Relaxed structures from a DFT study of interstitial Li at the Ga core of the perfect 60° dislocation in GaP (F-43m)

They can include metastable forms and reference structures, such as a clean host or a free molecule. Learned potentials proposed many of the starting structures, and made any amorphous part.

The defect in the dipole's cell (Ga288LiP288, charge -1), relaxed in r2SCAN:
577
Lattice="18.2202 -18.9769 -0.8794 21.7806 18.9769 0.4988 0 0 15.4207" pbc="T T T"
P 22.089 -3.569 -0.004
Ga 17.608 -2.762 -0.018
Ga 24.298 -2.755 -0.001
P 20.052 -6.723 0.145
Ga 22.266 -5.933 0.123
P 15.46 -3.602 0.069
P 29.17 -3.263 0.125
P 19.889 -16.201 0.212
Ga 22.169 -15.409 0.204
P 22.313 -13.035 0.225
Ga 24.582 -12.273 0.238
P 24.623 -9.877 0.212
Ga 20.118 -9.087 0.206
Ga 26.876 -9.064 0.247
P 26.874 -6.642 0.18
Ga 15.628 -5.948 0.206
Ga 29.124 -5.718 0.232
Ga 15.53 -15.409 0.257
P 15.668 -13.051 0.313
Ga 17.878 -12.244 0.253
P 17.905 -9.884 0.251
P 10.659 -0.66 0.268
Ga 13.521 -9.114 0.368
P 13.463 -6.787 0.366
Ga 11.178 -2.93 0.39
Ga 31.705 -2.576 0.407
P 11.324 -9.885 0.492
P 32.512 -0.314 0.488
Ga 9.101 -6.138 0.592
P 6.881 -6.799 0.697
P 9.09 -3.849 0.712
P 38.975 -0.413 0.694
Ga 34.763 0.381 0.698
P 35.107 2.757 0.801
Ga 4.984 -2.754 0.852
Ga 30.914 3.759 0.922
Ga 33.115 6.783 0.938
P 5.533 -0.435 1.047
Ga 1.233 0.428 1.046
Ga 29.234 0.734 0.969
P 30.91 6.07 0.996
Ga 7.878 0.297 1.05
P 8.498 2.631 1.112
P 28.742 3.023 1.121
Ga 28.668 9.861 1.123
Ga 10.915 3.321 1.231
P 10.884 5.777 1.21
Ga 26.506 6.787 1.195
P 13.13 9.09 1.227
P 26.46 9.118 1.219
Ga 24.48 3.586 1.339
P 24.338 5.942 1.3
Ga 13.127 6.664 1.278
P 19.87 9.085 1.33
Ga 15.381 9.897 1.294
Ga 22.089 9.885 1.307
P 22.142 12.249 1.342
P 15.435 12.296 1.293
Ga 24.359 13.067 1.301
P 15.619 2.733 1.405
P 22.318 2.756 1.445
Ga 17.834 3.549 1.432
P 17.692 5.922 1.353
Ga 19.912 6.716 1.351
Ga 17.71 13.052 1.353
P 17.906 15.423 1.415
P 24.534 15.424 1.385
Ga 20.207 16.232 1.431
P 13.856 -0.509 1.494
P 27.219 -0.29 1.619
Ga 16.004 0.373 1.586
P 20.511 -0.416 1.671
Ga 22.684 0.404 1.651
P 18.743 -3.57 1.932
Ga 20.927 -2.764 1.893
P 25.564 -3.499 1.953
Ga 14.337 -2.808 1.977
Ga 27.81 -2.59 1.958
Ga 18.807 -15.4 2.142
P 21.243 -9.87 2.135
Ga 23.482 -9.083 2.129
P 16.736 -6.741 2.133
P 23.441 -6.702 2.062
Ga 18.924 -5.93 2.064
Ga 25.676 -5.878 2.08
P 16.564 -16.22 2.178
P 18.963 -13.036 2.175
Ga 14.594 -12.246 2.249
Ga 21.202 -12.242 2.152
P 27.997 -9.909 2.193
Ga 16.803 -9.094 2.182
P 30.257 -6.598 2.192
P 14.61 -9.904 2.278
Ga 12.364 -6.032 2.31
Ga 32.543 -5.854 2.339
P 12.248 -3.712 2.296
Ga 31.275 0.649 2.337
Ga 10.22 -9.162 2.44
P 32.708 -3.466 2.387
P 10.195 -6.857 2.496
Ga 35.058 -2.735 2.478
Ga 5.842 -5.98 2.65
Ga 37.914 0.412 2.618
Ga 8.139 -2.976 2.68
P 35.644 -0.419 2.668
Ga 34.089 3.618 2.734
P 5.928 -3.64 2.754
P 31.898 2.898 2.817
P 34.175 5.955 2.829
P 8.761 -0.708 3.003
P 2.245 -0.403 2.966
Ga 4.528 0.409 2.981
P 5.032 2.751 3.009
Ga 7.378 3.477 3.036
Ga 29.81 6.797 2.954
P 29.776 9.115 3.025
Ga 27.678 3.722 3.061
P 7.474 5.876 3.052
P 27.612 6.047 3.108
Ga 9.755 6.635 3.117
Ga 12.005 9.943 3.13
P 12.173 2.614 3.196
P 14.304 5.893 3.227
Ga 23.231 6.733 3.23
P 16.513 9.095 3.231
P 23.182 9.091 3.227
Ga 25.376 9.912 3.155
P 25.407 12.253 3.213
Ga 12.614 0.242 3.313
P 25.577 2.81 3.284
Ga 14.409 3.501 3.295
P 21.034 5.928 3.283
Ga 16.541 6.709 3.267
Ga 18.756 9.878 3.257
P 18.815 12.251 3.278
Ga 21.06 13.046 3.28
Ga 23.511 16.239 3.331
P 18.996 2.757 3.382
Ga 21.188 3.564 3.353
P 21.257 15.41 3.35
Ga 26.043 0.491 3.489
P 17.179 -0.423 3.56
P 23.884 -0.395 3.597
Ga 19.351 0.399 3.554
P 22.114 -3.555 3.844
Ga 17.604 -2.764 3.836
Ga 24.331 -2.74 3.833
P 15.458 -3.606 3.923
P 20.061 -6.718 3.998
P 26.872 -6.641 4.031
Ga 22.278 -5.924 3.972
P 29.147 -3.282 3.983
P 19.871 -16.206 4.061
Ga 15.501 -15.417 4.109
Ga 22.157 -15.411 4.056
P 22.307 -13.037 4.079
Ga 24.578 -12.273 4.091
Ga 17.866 -12.248 4.106
P 17.903 -9.886 4.104
P 24.622 -9.876 4.066
Ga 20.119 -9.085 4.059
Ga 26.874 -9.063 4.1
Ga 15.625 -5.954 4.059
Ga 29.122 -5.734 4.086
P 10.659 -0.659 4.124
P 15.651 -13.057 4.165
Ga 13.519 -9.125 4.218
P 13.461 -6.796 4.219
Ga 11.179 -2.929 4.245
P 11.326 -9.91 4.34
Ga 31.586 -2.594 4.294
Ga 9.101 -6.136 4.449
P 32.137 -0.258 4.411
P 38.926 -0.419 4.533
Ga 34.492 0.439 4.526
P 6.883 -6.803 4.551
P 9.092 -3.848 4.568
Ga 4.98 -2.757 4.708
P 35.055 2.763 4.661
Ga 30.923 3.765 4.783
Ga 33.121 6.751 4.777
P 5.533 -0.439 4.911
Ga 7.879 0.297 4.91
Ga 1.199 0.425 4.891
P 30.903 6.07 4.864
P 8.5 2.631 4.967
P 28.755 3.001 4.991
Ga 26.496 6.816 5.03
Ga 28.673 9.856 4.976
Ga 10.916 3.322 5.087
P 10.884 5.78 5.064
Ga 13.127 6.668 5.131
P 13.129 9.095 5.078
P 26.457 9.137 5.066
Ga 24.465 3.593 5.202
P 17.692 5.927 5.21
P 24.338 5.947 5.154
Ga 19.913 6.719 5.209
P 19.869 9.089 5.188
Ga 15.383 9.893 5.151
Ga 22.09 9.885 5.164
P 22.138 12.249 5.201
P 15.441 12.286 5.153
Ga 17.714 13.045 5.213
Ga 24.359 13.058 5.163
P 24.529 15.417 5.246
P 13.857 -0.51 5.35
P 15.622 2.733 5.261
P 22.31 2.756 5.294
Ga 17.837 3.552 5.288
P 17.913 15.41 5.281
Ga 20.202 16.219 5.29
Ga 16.005 0.373 5.442
P 20.518 -0.417 5.509
P 27.153 -0.34 5.51
Ga 22.691 0.406 5.472
Ga 20.931 -2.765 5.738
P 18.746 -3.57 5.782
P 25.561 -3.507 5.81
Ga 14.338 -2.81 5.832
Ga 27.818 -2.647 5.843
P 23.439 -6.704 5.916
Ga 18.925 -5.93 5.915
Ga 25.675 -5.889 5.934
Ga 29.044 0.876 5.857
P 16.542 -16.226 6.026
Ga 18.791 -15.404 5.99
P 18.954 -13.039 6.027
Ga 21.195 -12.244 6.004
P 21.24 -9.872 5.989
P 27.995 -9.911 6.046
Ga 16.802 -9.094 6.036
Ga 23.48 -9.086 5.982
P 16.736 -6.741 5.986
P 30.255 -6.606 6.048
Ga 14.595 -12.243 6.107
P 14.609 -9.903 6.132
P 12.25 -3.715 6.15
Ga 12.365 -6.035 6.162
Ga 32.541 -5.865 6.192
P 32.693 -3.477 6.233
Ga 10.225 -9.17 6.289
P 10.197 -6.863 6.348
Ga 35.037 -2.733 6.321
Ga 37.842 0.412 6.438
Ga 5.844 -5.986 6.503
Ga 8.141 -2.977 6.535
P 35.537 -0.4 6.455
Ga 31.367 0.679 6.514
P 5.932 -3.646 6.606
Ga 34.103 3.633 6.616
P 31.902 2.947 6.714
P 34.174 5.964 6.693
P 2.211 -0.399 6.816
Ga 4.508 0.409 6.833
Ga 29.814 6.802 6.821
P 8.766 -0.711 6.857
P 5.025 2.748 6.858
Ga 7.374 3.476 6.888
Ga 27.63 3.807 6.899
P 7.471 5.874 6.904
P 27.595 6.104 6.948
P 29.778 9.117 6.884
P 12.175 2.613 7.05
Ga 9.754 6.632 6.97
Ga 12.004 9.936 6.985
Ga 25.384 9.894 7.023
P 25.569 2.801 7.138
Ga 14.409 3.5 7.148
P 14.304 5.893 7.08
P 21.04 5.923 7.139
Ga 16.539 6.711 7.125
Ga 23.237 6.73 7.091
P 16.51 9.099 7.093
P 23.185 9.086 7.083
Ga 18.754 9.88 7.117
P 25.412 12.238 7.071
P 18.811 12.255 7.145
Ga 21.057 13.048 7.14
Ga 12.616 0.24 7.168
P 19.002 2.755 7.238
Ga 21.194 3.56 7.215
P 21.249 15.413 7.214
Ga 23.503 16.241 7.188
P 17.189 -0.422 7.412
P 23.809 -0.418 7.447
Ga 19.365 0.398 7.405
Ga 25.937 0.463 7.377
P 22.098 -3.566 7.696
Ga 17.609 -2.764 7.689
Ga 24.311 -2.758 7.688
Ga 22.269 -5.933 7.826
P 15.461 -3.605 7.777
P 19.865 -16.206 7.908
Ga 22.155 -15.413 7.905
P 22.305 -13.039 7.93
Ga 24.576 -12.278 7.945
P 24.619 -9.881 7.92
Ga 20.115 -9.088 7.913
P 20.053 -6.722 7.851
P 26.867 -6.651 7.889
Ga 15.627 -5.952 7.913
Ga 29.119 -5.759 7.948
P 29.146 -3.299 7.856
Ga 15.515 -15.411 7.972
P 15.652 -13.054 8.023
Ga 17.867 -12.247 7.963
P 17.901 -9.886 7.959
Ga 26.872 -9.074 7.956
P 10.663 -0.662 7.979
Ga 13.52 -9.122 8.074
P 13.463 -6.794 8.074
Ga 11.18 -2.933 8.1
P 11.326 -9.902 8.197
Ga 31.599 -2.653 8.164
Ga 9.102 -6.141 8.302
P 6.882 -6.804 8.407
P 9.092 -3.851 8.422
P 38.85 -0.397 8.382
P 32.271 -0.344 8.426
Ga 34.586 0.426 8.435
P 35.074 2.76 8.531
Ga 4.987 -2.758 8.557
Ga 33.119 6.762 8.642
Ga 1.159 0.429 8.741
Ga 30.915 3.775 8.693
P 30.903 6.079 8.738
P 5.538 -0.439 8.751
Ga 7.881 0.296 8.758
P 8.499 2.63 8.819
P 28.699 3.118 8.827
Ga 28.671 9.855 8.836
Ga 10.916 3.32 8.939
P 10.884 5.776 8.917
Ga 26.512 6.774 8.931
P 13.13 9.088 8.932
P 26.465 9.107 8.939
P 24.341 5.939 9.017
Ga 13.128 6.662 8.985
P 19.872 9.081 9.039
Ga 15.378 9.901 9.014
Ga 22.091 9.88 9.018
P 22.145 12.244 9.05
P 15.425 12.307 9.026
Ga 24.362 13.061 9.01
P 15.621 2.732 9.114
Ga 17.837 3.547 9.142
Ga 24.484 3.587 9.081
P 17.693 5.92 9.062
Ga 19.913 6.713 9.061
Ga 17.703 13.057 9.077
P 17.885 15.437 9.14
P 24.538 15.416 9.091
P 13.859 -0.511 9.204
P 22.322 2.753 9.158
Ga 20.187 16.233 9.15
P 27.083 -0.365 9.349
Ga 16.007 0.372 9.294
Ga 28.951 0.906 9.302
P 20.513 -0.418 9.373
Ga 22.685 0.403 9.356
P 18.744 -3.57 9.638
Ga 20.93 -2.766 9.598
P 25.525 -3.527 9.664
Ga 14.339 -2.81 9.686
Ga 27.766 -2.678 9.682
Ga 18.813 -15.399 9.845
P 21.238 -9.874 9.843
Ga 23.475 -9.095 9.837
P 16.735 -6.741 9.841
P 23.425 -6.715 9.77
Ga 18.924 -5.93 9.771
Ga 25.658 -5.91 9.789
P 16.567 -16.206 9.889
P 18.962 -13.033 9.882
Ga 21.2 -12.245 9.858
P 27.991 -9.923 9.902
Ga 16.802 -9.094 9.892
P 30.244 -6.628 9.911
Ga 14.591 -12.247 9.966
P 14.606 -9.904 9.988
Ga 12.365 -6.035 10.018
P 12.25 -3.715 10.005
Ga 10.222 -9.168 10.147
Ga 32.526 -5.864 10.085
P 10.196 -6.862 10.204
P 32.623 -3.436 10.178
Ga 35.072 -2.727 10.215
Ga 37.854 0.434 10.348
Ga 31.083 0.677 10.256
Ga 5.843 -5.981 10.358
Ga 8.141 -2.976 10.389
P 5.931 -3.641 10.461
P 35.5 -0.346 10.457
Ga 34.102 3.61 10.488
P 34.165 5.951 10.549
P 2.232 -0.401 10.638
P 31.897 2.864 10.593
P 8.764 -0.709 10.71
Ga 4.52 0.408 10.67
P 5.026 2.748 10.708
Ga 7.374 3.473 10.74
Ga 29.807 6.805 10.694
P 29.773 9.119 10.744
P 7.469 5.87 10.758
P 27.62 6.021 10.848
Ga 9.753 6.624 10.824
Ga 12.004 9.918 10.839
P 12.173 2.613 10.905
Ga 27.699 3.688 10.901
P 14.303 5.891 10.936
Ga 23.232 6.728 10.949
P 16.515 9.088 10.941
P 23.184 9.087 10.937
Ga 25.377 9.908 10.871
P 25.409 12.249 10.922
Ga 12.616 0.24 11.022
P 25.582 2.789 11.019
Ga 14.408 3.498 11.004
P 21.036 5.923 10.993
Ga 16.541 6.702 10.976
Ga 18.758 9.871 10.965
P 18.822 12.245 10.985
Ga 21.066 13.043 10.985
P 21.266 15.407 11.048
Ga 23.517 16.238 11.031
Li 33.061 -0.875 11.091
P 18.999 2.754 11.092
Ga 21.192 3.559 11.071
P 17.182 -0.424 11.268
P 23.838 -0.412 11.317
Ga 19.355 0.397 11.263
Ga 25.988 0.459 11.289
Ga 17.607 -2.765 11.545
P 15.459 -3.606 11.633
P 22.099 -3.563 11.555
Ga 24.311 -2.754 11.561
P 20.058 -6.713 11.708
P 26.811 -6.711 11.748
Ga 22.273 -5.928 11.685
P 28.957 -3.471 11.709
P 19.881 -16.203 11.764
Ga 22.162 -15.415 11.761
Ga 15.607 -15.325 11.837
P 22.303 -13.045 11.786
Ga 24.57 -12.291 11.801
Ga 17.901 -12.212 11.819
P 17.916 -9.861 11.816
P 24.601 -9.902 11.777
Ga 20.128 -9.074 11.77
Ga 26.848 -9.111 11.813
Ga 15.625 -5.953 11.769
Ga 29.045 -5.866 11.806
P 10.661 -0.66 11.833
P 15.695 -12.991 11.883
Ga 13.517 -9.125 11.93
P 13.461 -6.796 11.929
Ga 11.18 -2.93 11.955
P 11.322 -9.908 12.051
Ga 31.227 -2.752 12.081
Ga 9.102 -6.137 12.157
P 38.964 -0.42 12.202
P 6.881 -6.796 12.262
P 9.092 -3.848 12.277
P 30.847 -0.406 12.344
Ga 4.984 -2.755 12.414
P 35.195 2.931 12.411
Ga 30.9 3.744 12.541
Ga 33.111 6.752 12.499
P 5.529 -0.435 12.606
Ga 7.876 0.296 12.613
Ga 1.226 0.429 12.572
Ga 34.657 0.686 12.552
P 30.897 6.054 12.591
P 8.496 2.63 12.675
Ga 28.667 9.866 12.691
P 28.802 2.831 12.782
Ga 10.914 3.319 12.795
P 10.882 5.775 12.774
Ga 13.126 6.661 12.842
Ga 26.496 6.807 12.762
P 13.128 9.086 12.792
P 26.457 9.131 12.781
Ga 24.477 3.581 12.945
P 17.692 5.921 12.918
P 24.337 5.938 12.869
Ga 19.913 6.714 12.918
P 19.871 9.084 12.894
Ga 15.383 9.878 12.861
Ga 22.09 9.885 12.872
P 22.142 12.249 12.906
P 15.449 12.273 12.867
Ga 17.724 13.032 12.918
Ga 24.361 13.063 12.868
P 24.533 15.421 12.949
P 15.621 2.732 12.971
P 22.313 2.753 13.012
Ga 17.837 3.548 12.997
P 17.944 15.4 12.981
Ga 20.232 16.22 12.991
P 13.858 -0.51 13.06
P 20.507 -0.419 13.225
P 27.119 -0.361 13.238
Ga 16.007 0.372 13.152
Ga 22.678 0.402 13.206
P 18.743 -3.568 13.495
P 25.51 -3.539 13.538
Ga 14.339 -2.809 13.542
Ga 20.929 -2.765 13.456
P 23.42 -6.719 13.631
Ga 18.927 -5.925 13.629
Ga 27.735 -2.657 13.581
P 16.605 -16.207 13.744
Ga 18.832 -15.394 13.71
P 18.972 -13.031 13.739
Ga 21.206 -12.243 13.718
P 21.239 -9.874 13.701
Ga 16.811 -9.081 13.75
Ga 23.475 -9.096 13.697
P 16.739 -6.732 13.698
Ga 25.651 -5.912 13.659
Ga 32.449 0.624 13.724
Ga 14.617 -12.215 13.827
P 14.618 -9.881 13.847
P 27.992 -9.92 13.76
P 30.25 -6.621 13.763
Ga 29.154 0.642 13.794
Ga 12.365 -6.034 13.873
Ga 32.542 -5.86 13.888
P 12.25 -3.714 13.861
P 32.69 -3.463 13.88
Ga 10.222 -9.166 14.001
Ga 35.098 -2.71 14.011
P 10.196 -6.86 14.058
Ga 5.842 -5.979 14.215
Ga 8.139 -2.976 14.245
P 35.832 -0.426 14.205
Ga 38.032 0.415 14.167
P 5.929 -3.639 14.317
Ga 34.121 3.712 14.345
P 31.969 2.881 14.379
P 34.193 6.023 14.419
P 2.229 -0.394 14.511
Ga 4.519 0.409 14.536
Ga 29.797 6.811 14.53
P 8.761 -0.708 14.566
P 5.027 2.75 14.569
Ga 7.375 3.474 14.599
Ga 27.688 3.754 14.637
P 7.47 5.871 14.616
P 29.773 9.125 14.593
P 27.597 6.067 14.66
Ga 9.753 6.627 14.684
Ga 12.004 9.927 14.702
Ga 25.379 9.904 14.729
P 12.172 2.613 14.76
P 14.302 5.891 14.792
P 21.037 5.924 14.849
Ga 16.54 6.704 14.834
Ga 23.234 6.732 14.799
P 16.515 9.089 14.8
P 23.183 9.09 14.792
Ga 18.757 9.874 14.823
P 18.82 12.246 14.848
P 25.409 12.248 14.78
Ga 21.063 13.047 14.845
Ga 12.614 0.241 14.878
P 18.998 2.755 14.949
P 25.594 2.777 14.855
Ga 14.407 3.499 14.859
Ga 21.19 3.559 14.926
P 21.265 15.412 14.917
Ga 23.515 16.246 14.894
P 17.186 -0.421 15.126
Ga 19.362 0.399 15.122
Ga 25.946 0.413 15.114
P 23.797 -0.419 15.175
